Computed values

AlGaTe$_2$, isolated sheet, +1.6% biaxial strain in its plane / PBEsol+SOC / calculated energy gap 1.57 eV
Sc2In2SeTe5, sheet / DFT-HSE06 (remark: doubtful: the step to a band edge, which was taken from another method's bands, may not hold here) / VBM depth below vacuum 5.95 eV